[r2SCAN+SOC] TiMo3Si2C6 (P3m1), Zr substituting for Ti, 1 in 4: density of states within about 0.4 eV of the Fermi level = 0.386 states/eV per atom
[GFN1-xTB (tight binding)] W3NbS2Se6 (Imm2): density of states within about 0.4 eV of the Fermi level = 0.439 states/eV per atom